Simulation summary

Q: What does DFT-PBEsol give for the (110) surface of RbSb2 (C2/m) (8.0 Å film)?
A: The EA is 2.5 eV.

Task: estimate the DFT (LDA) result for a (110)-oriented surface of germanium ditelluride (GeTe2) (I-42d, tetragonal) (12.4 Å thick).
Answer: EA 5.0 eV

Task: estimate the DFT (LDA) result for a (11-20)-oriented surface of ordered GaP0.5Sb0.5 (P3m1, trigonal) (4.1 Å thick).
Answer: EA 4.0 eV

Task: estimate the optB88-vdW result for a (100)-oriented surface of ZnCaBaP2 (Cmc21, orthorhombic) (4.2 Å thick).
Answer: EA 1.8 eV

Q: What does DFT (r2SCAN) give for a (100)-oriented surface of gallium arsenide (GaAs) (P42/mnm, tetragonal) (13.8 Å thick)?
A: The EA is 4.0 eV.
Measurements on GaAs (F-43m) find an electron affinity of 4 eV (single crystal, (100) face, photoemission yield spectroscopy).

Task: estimate the DFT (r2SCAN) result for a (110)-oriented surface of SnCa3Se4 (P4/mmm, tetragonal) (5.9 Å thick).
Answer: EA 2.3 eV

Q: What does r2SCAN+D4 give for a (010)-oriented surface of InZnNO (Pmc21, orthorhombic) (17.4 Å thick)?
A: The EA is 5.3 eV.

Q: What does HSE06+D3(BJ) give for a sheet of SnZrSe4 (Pmn21, orthorhombic) (1-layer-thick film) (remark: doubtful)?
A: The EA is 5.9 eV.

Q: What does DFT (r2SCAN) give for the (110) surface of MgHfPt2Bi2 (I-42d) (4.6 Å film)?
A: The EA is 3.8 eV.

Q: What does hybrid DFT (HSE06) give for the (100) surface of Pb3Sn2SeTe4 (I4/mmm) (4.5 Å film)?
A: The EA is 3.4 eV.

Q: What does DFT (r2SCAN) give for a (100)-oriented surface of ordered Cd0.4Zn0.6Se (I-4m2, tetragonal) (6.1 Å thick)?
A: The EA is 3.8 eV.

Task: estimate the DFT (LDA) result for a (010)-oriented surface of SnIn2TeO8 (Cmmm, orthorhombic) (3.5 Å thick).
Answer: EA 5.9 eV

Q: What does TM give for a (010)-oriented surface of barium zincate (BaZnO2) (Pna21, orthorhombic) (11.0 Å thick)?
A: The EA is 1.6 eV.

Q: What does hybrid DFT (HSE06) give for the point defect Hf_Sn[0] in a sheet of PtSnHfSe6 (36-site supercell)?
A: The EA is 4.7 eV.

Task: estimate the hybrid DFT (HSE06) result for a (100)-oriented surface of Cu2SrSiS4 (I-42m, tetragonal) (9.2 Å thick).
Answer: EA 3.2 eV

Task: estimate the DFT (r2SCAN) result for a (11-20)-oriented surface of InAgSeTe (R3m, rhombohedral) (4.4 Å thick).
Answer: EA 3.8 eV

Task: estimate the hybrid DFT (HSE06) result for a (11-20)-oriented surface of SnCdPbS3 (P3m1, trigonal) (4.0 Å thick).
Answer: EA 2.9 eV

Q: What does DFT (r2SCAN) give for a sheet of HfTeSe4?
A: The EA is 4.6 eV.

Task: estimate the DFT-PBEsol result for a (11-20) film of SnPbTe2 (parent-cubic {110} orientation, thickness of about 9 Å, with replacement of the outermost tellurium by sulfur).
Answer: EA 3.7 eV

Q: What does HSE06+D3 give for a sheet of HfZr3Se8 (R-3m) (3 layers)?
A: The EA is 5.1 eV.

Task: estimate the hybrid DFT (HSE06) result for the (010) surface of Cs2PdSb2 (Cmcm) (7.5 Å film).
Answer: EA 1.2 eV

Task: estimate the r2SCAN+D3(BJ) result for a (100)-oriented surface of ZnAcPO (P4/nmm, tetragonal) (6.1 Å thick).
Answer: EA 2.8 eV

Task: estimate the HSEsol result for a (111)-oriented surface of Cs2PoI6 (Fm-3m, cubic) (6.8 Å thick).
Answer: EA 3.8 eV

Task: estimate the hybrid DFT (HSE06) result for the (110) surface of CoPS (Pmn21) (13.3 Å film).
Answer: EA 4.7 eV

Q: What does DFT-PBEsol give for a (001)-oriented surface of lanthanum orthoantimonate (LaSbO4) (C2/c, monoclinic) (4.1 Å thick)?
A: The EA is 3.4 eV.

Task: estimate the HSE12s result for a (100)-oriented surface of NbNaK2O4 (I-4, tetragonal) (8.6 Å thick).
Answer: EA 1.0 eV

Q: What does hybrid DFT (HSE06) give for the (10-10) surface of Rb2PuCl6 (P-3m1) (18.8 Å film)?
A: The EA is 4.4 eV.

Q: What does hybrid DFT (HSE06) give for a (11-20)-oriented surface of InCu2LaO4 (P-3m1, trigonal) (7.2 Å thick)?
A: The EA is 2.9 eV.

Q: What does hybrid DFT (HSE06) give for the (11-20) surface of HgZn3S4 (P3m1) (7.7 Å film)?
A: The EA is 3.8 eV.

Task: estimate the WC result for a (110)-oriented surface of TlLiSe2 (I-42d, tetragonal) (8.4 Å thick).
Answer: EA 4.6 eV

Task: estimate the DFT (LDA) result for a (010)-oriented surface of KCNSe (P21/c, monoclinic) (7.5 Å thick).
Answer: EA 2.1 eV

Q: What does DFT-PBEsol give for a (11-20) film of Ba4CaTe5 (about 10 Å thick ({110} on the underlying cubic axes))?
A: The EA is 2.6 eV.